Calculated properties

With r2SCAN+rVV10, we obtain for hexagonal Rb2SiI6 (No. 186) an energy of formation of -0.88 eV/atom. With r²SCAN, we obtain for hexagonal Hf6TcBi2 (No. 189) an energy of formation of -0.24 eV/atom.